orthorhombic PdNa2O2 in Immm, no. 71 was studied in DFT (r2SCAN), where its Pd–O nearest-neighbor distance equals 2.04 Å and its Na–O nearest-neighbor distance equals 2.31 Å.

monoclinic CeBa2Rb3O6 in C2/m, no. 12 was studied in DFT (r2SCAN), where its Ce–O nearest-neighbor distance equals 2.27 Å, its Ba–O nearest-neighbor distance equals 2.67 Å and its Rb–O nearest-neighbor distance equals 2.87 Å.

monoclinic ThCr2KO8 in C2, no. 5 was studied in r2SCAN+U, where its Cr–O nearest-neighbor distance equals 1.59 Å, its Th–O nearest-neighbor distance equals 2.27 Å and its K–O nearest-neighbor distance equals 2.89 Å.

Within DFT (r2SCAN), monoclinic RhLi2Na2O4 in C2/m, no. 12 is found to have a Li–O nearest-neighbor distance of 1.89 Å, a Rh–O nearest-neighbor distance of 2.02 Å and a Na–O nearest-neighbor distance of 2.31 Å.

Within DFT (r2SCAN), rhombohedral PtPd6Si in R-3, no. 148 is found to have a Pd–Si nearest-neighbor distance of 2.29 Å and a Pd–Pt nearest-neighbor distance of 2.77 Å.

Within DFT (r2SCAN), tetragonal Rh4MgBa2Sb3 in P-4m2, no. 115 is found to have a Rh–Sb nearest-neighbor distance of 2.66 Å, a Mg–Rh nearest-neighbor distance of 2.68 Å and a Ba–Rh nearest-neighbor distance of 3.48 Å.

Within DFT (r2SCAN), tetragonal InZn4Zr5 in P4/mmm, no. 123 is found to have a Zr–Zn nearest-neighbor distance of 2.87 Å and a Zr–In nearest-neighbor distance of 3.10 Å.

tetragonal PuSbOSe2 in P4/nmm, no. 129 was studied in r2SCAN+rVV10, where its Pu–O nearest-neighbor distance equals 2.34 Å and its Sb–Se nearest-neighbor distance equals 2.60 Å.

Within r2SCAN+rVV10, monoclinic Cu2As4S3Cl2 in P21/m, no. 11 is found to have a Cu–S nearest-neighbor distance of 2.23 Å, an As–S nearest-neighbor distance of 2.26 Å and a Cu–Cl nearest-neighbor distance of 2.30 Å.

Within DFT (r2SCAN), orthorhombic MgLaH5 in Cmcm, no. 63 is found to have a Mg–H nearest-neighbor distance of 1.89 Å and a La–H nearest-neighbor distance of 2.45 Å.

Within r2SCAN+rVV10, tetragonal SnS in P4/m, no. 83 is found to have a Sn–S nearest-neighbor distance of 2.56 Å.

Within r2SCAN+rVV10, triclinic C13HF9N2 in P-1, no. 2 is found to have a H–N nearest-neighbor distance of 1.02 Å, a C–F nearest-neighbor distance of 1.32 Å, a C–N nearest-neighbor distance of 1.33 Å and a C–C nearest-neighbor distance of 1.37 Å.

MgHf4N5 in I4/m was studied in DFT (r2SCAN), where its Hf–N nearest-neighbor distance equals 2.23 Å and its Mg–N nearest-neighbor distance equals 2.23 Å.

Within r2SCAN+rVV10, YAuSb in P3m1 is found to have an Au–Sb nearest-neighbor distance of 2.71 Å and an Y–Au nearest-neighbor distance of 2.99 Å.

BaCo6As4 in I4/mmm was studied in DFT (r2SCAN), where its Co–As nearest-neighbor distance equals 2.29 Å and its Ba–As nearest-neighbor distance equals 3.34 Å.

Within r2SCAN+rVV10, Cs2PbNb6Cl18 in R-3 is found to have a Nb–Cl nearest-neighbor distance of 2.46 Å, a Pb–Cl nearest-neighbor distance of 2.88 Å and a Cs–Cl nearest-neighbor distance of 3.45 Å.